First-principles data

| Formula | Space group | Case | Theory | Remark | Surface energy [J/m²] |
|---|---|---|---|---|---|
| (011)-oriented orthorhombic TiSe5 surface | Fmm2, orthorhombic | - | r2SCAN+D4 | - | 0.23 |
| (201)-oriented tetragonal ordered Hf0.5Ti0.5NiGe surface | P-4m2, tetragonal | non-spin-polarized | r²SCAN | may be polar | 2.34 |